First-principles data

wurtzite aluminium nitride, Ti at the Al position, spin magnetic moments of 1 and 2 μB in charge states 0 and -1, respectively by DD-r2SCAN (remark: such values missed their lab check) → relaxation energy (charge 0, from the geometry of charge -1) 0.86 eV, Huang Rhys factor (charge 0, from the geometry of charge -1) 10, effective phonon energy (charge 0, along the 0/-1 configuration coordinate) 76 meV, relaxation energy (charge -1, from the geometry of charge 0) 0.82 eV, Huang Rhys factor (charge -1, from the geometry of charge 0) 11, effective phonon energy (charge -1, along the 0/-1 configuration coordinate) 70 meV